DFT results

K<sub>3</sub>Sc<sub>3</sub>TeSe<sub>5</sub> (Cm, monoclinic)
functional: TM
direction-averaged hole mass m<sub>h</sub> (harmonic mean): 0.392 m₀
mixing enthalpy with respect to R-3m KScSe<sub>2</sub> and R-3m KScTe<sub>2</sub>: 10.65 meV atom⁻¹

NaAg<sub>4</sub>I<sub>5</sub> (I4/mmm, tetragonal)
functional: PBEsol+D3(BJ)
direction-averaged hole mass m<sub>h</sub> (harmonic mean): 0.562 m₀

Pt4S7Te (R3m)
functional: optB88-vdW
remark: doubtful
direction-averaged hole mass m<sub>h</sub> (harmonic mean): 1.241 m₀

Cd2AlPO2 (Cmc21)
functional: r2SCAN+D3(BJ)
remark: doubtful
direction-averaged hole mass m<sub>h</sub> (harmonic mean): 0.990 m₀

RbAgMgCl4 (I4mm)
functional: r²SCAN
direction-averaged hole mass m<sub>h</sub> (harmonic mean): 2.675 m₀

Li<sub>5</sub>AgSb<sub>2</sub>O<sub>8</sub> (P-4, tetragonal)
functional: HSE
remark: doubtful
direction-averaged hole mass m<sub>h</sub> (harmonic mean): 5.211 m₀

CaMg5Se6 (Cm)
functional: GGA-PBEsol
remark: doubtful
direction-averaged hole mass m<sub>h</sub> (harmonic mean): 0.677 m₀

ordered Ga<sub>0.5</sub>Al<sub>0.5</sub>Sb (P2<sub>1</sub>/m, monoclinic)
functional: r²SCAN
direction-averaged hole mass m<sub>h</sub> (harmonic mean): 0.200 m₀

cubic perovskite BaSiO<sub>3</sub> (Pm-3m, cubic)
functional: GGA-PBEsol
remark: doubtful
direction-averaged hole mass m<sub>h</sub> (harmonic mean): 0.891 m₀

GaNbO4 (Pnc2)
functional: TASK
direction-averaged hole mass m<sub>h</sub> (harmonic mean): 2.101 m₀

BiNbO<sub>4</sub> (Cmc2<sub>1</sub>, orthorhombic)
functional: EV93
direction-averaged hole mass m<sub>h</sub> (harmonic mean): 1.653 m₀

ordered Sc<sub>0.5</sub>In<sub>0.5</sub>N (Cm, monoclinic)
functional: MS1
remark: doubtful
direction-averaged hole mass m<sub>h</sub> (harmonic mean): 0.619 m₀

Rb<sub>2</sub>TeO<sub>4</sub> (I-42m, tetragonal)
functional: LDA
remark: doubtful
direction-averaged hole mass m<sub>h</sub> (harmonic mean): 6.937 m₀

BaGeTeO<sub>6</sub> (P-6c2, hexagonal)
functional: r2SCAN+D3(BJ)-ATM
direction-averaged hole mass m<sub>h</sub> (harmonic mean): 1.681 m₀

Y<sub>3</sub>MoO<sub>6</sub> (R-3, rhombohedral)
functional: HSE
remark: doubtful
direction-averaged hole mass m<sub>h</sub> (harmonic mean): 4.335 m₀

KAsTe<sub>2</sub> (R3m, rhombohedral)
functional: LDA
direction-averaged hole mass m<sub>h</sub> (harmonic mean): 0.709 m₀